Computed values

formula  space group  case  theory  remark  substitution energy [eV]
Cu3AsS4  I-42m  Ir substituting for As, 1 in 4  LDA  doubtful: it includes the strain energy of another functional's geometry  0.29
GaS  R-3m  Al substituting for S, 1 in 26  PET-OMat-S (machine-learned potential)  doubtful: it includes the strain energy of another functional's geometry  3.84
U₂Ni₁₂P₇  P6̄  hafnium-on-uranium substitution (18-fold site), 1 in every 4 substituted  SevenNet-0 (machine-learned potential)  -  -0.66
Ag₃TeSe₃Br  R3m  antimony-on-selenium substitution, 1 in every 12 substituted  TM  doubtful: it includes the strain energy of another functional's geometry  0.91
CaAg₆Al₆  C2/m  indium-on-silver substitution (site 3 of 3), 1 in every 12 substituted  r²SCAN+D3(BJ)-ATM  doubtful: it includes the strain energy of another functional's geometry  0.69
ordered In₀.₅Ga₀.₅As₀.₅Sb₀.₅  P222₁  tellurium-on-antimony substitution, 1 in every 8 substituted  r2SCAN  -  0.11
RbAuI₄O₁₂  C2  molybdenum-on-iodine substitution (site 1 of 2), 1 in every 8 substituted  PBEsol  -  -4.70
GaAl5  P-3m1  Ge substituting for Ga, 1 in 4  PBEsol+D3(BJ)  doubtful: it includes the strain energy of another functional's geometry  0.21
UV2  Fd-3m  Lu substituting for U, 1 in 8  HSE06  -  0.83
Ac3O4I  P4/mmm  Te substituting for I, 1 in 4  PET-OMat-S (machine-learned potential)  -  1.14
CrPt₂Au  P4/mmm  copper-on-platinum substitution, 1 in every 16 substituted  PBEsol  -  0.34
SrPdIn₄  P2₁/m  gold-on-palladium substitution, 1 in every 4 substituted  HSE06  doubtful  0.67
orthorhombic silicon(IV) selenide  -  manganese-on-silicon substitution, 1 in every 12 substituted  HSE06+D3(BJ)  doubtful: it includes the strain energy of another functional's geometry  1.04
Ti₃Cu₄Al  Pmm2  nickel-on-copper substitution (site 3 of 3), 1 in every 16 substituted  PBEsol  -  -0.42
Ta5CN4  P-6m2  F substituting for N (site 2 of 2), 1 in 16  rev-vdW-DF2  doubtful: it includes the strain energy of another functional's geometry  2.53
Hg₃AsS₄Br  P6₃mc  thallium-on-mercury substitution, 1 in every 12 substituted  HSE06  doubtful: it includes the strain energy of another functional's geometry  0.65
HfTaNbC₃  P3m1  boron-on-carbon substitution (site 5 of 6), 1 in every 24 substituted  PBEsol  -  0.36
HgZn₅Te₆  R3  arsenic-on-tellurium substitution (site 2 of 4), 1 in every 12 substituted  PBEsol  -  1.12
Li3NbO4  P2/c  Pb substituting for Li (site 2 of 3), 1 in 12  MACE-MPA-0 (machine-learned potential)  -  5.00
MgInAlTe4  I-4  Ti substituting for In, 1 in 5  SevenNet-l3i5 (machine-learned potential)  -  -0.34
SrBi₂Al₂O₇  R32  lead-on-bismuth substitution, 1 in every 8 substituted  HSE06  -  1.72
Sc₃Zn₂Ga  P3̄m1  titanium-on-scandium substitution (8-fold site), 1 in every 18 substituted  r²SCAN+D3(BJ)  -  0.63
Sc₄RhPd₃  P4/mmm  indium-on-palladium substitution (next to 6 Pd and 8 Sc), 1 in every 12 substituted  r²SCAN+rVV10  -  1.03
Zn₆SeTe₅  Cm  mercury-on-zinc substitution (site 3 of 6), 1 in every 18 substituted  PBEsol+D3  doubtful: it includes the strain energy of another functional's geometry  0.49